{"formula": "Fm-3m ScSb(100)/P4/nmm LaCuOSe(102) interface", "xc": "r2SCAN+rVV10", "remark": "this method failed a lab check: work of separation", "W_sep [J/m^2]": 1.22}
{"formula": "Im-3m Li(110) on C2/m Ga2O3(100)", "xc": "r2SCAN+rVV10", "shortest interfacial contact distance [angstrom]": 1.88, "potential step due to the interface dipole [eV]": -0.68}